Q: What does HSE06 give for InGeTe₃ (space group P2₁/m, No. 11) (remark: doubtful: it includes the strain energy of another functional's geometry)?
A: The E_form is -0.14 eV/atom.

Task: estimate the RPA@PBEsol result for CoNi₅ (space group P-62m, No. 189) (remark: doubtful: it includes the strain energy of another functional's geometry).
Answer: E_form 0.01 eV/atom

Q: What does PET-OMat-S (machine-learned potential) give for RbTlIn₂Cl₄ (space group P2/m, No. 10)?
A: The E_form is -1.29 eV/atom.

Q: What does r2SCAN give for BaLuMn₂O₆ (space group P4/mmm, No. 123) (remark: doubtful: it includes the strain energy of another functional's geometry)?
A: The E_form is -2.73 eV/atom.